DFT results

compound	symmetry	case	functional	result
In₂AgLiS₄	I4̄, #82	-	PBEsol	incompressibility 49 GPa
PbAu₂S₃	Cc, #9	-	PBE	me* 0.35 mₑ
Cu₅Ca	P6/mmm, #191	+1.5% biaxial strain in the (0001) plane	LAK	electronic density of states near the Fermi level (within about 0.2 eV) 0.395 states/eV per atom
RuTiSr₃O₇	I4mm, #107	-3% biaxial strain in the (110) plane	PBEsol	theoretical energy gap 0.00 eV